| formula | symmetry | system | theory | remark | average lateral strain [%] |
|---|---|---|---|---|---|
| U2RuGa8 | P4/mmm | +2.4% [001] uniaxial strain | GGA-PBEsol | not the ground state | -0.771 |
| Mn3FeAl4 | P4/mmm | -4.5% [001] uniaxial strain | GGA-PBEsol | - | 1.952 |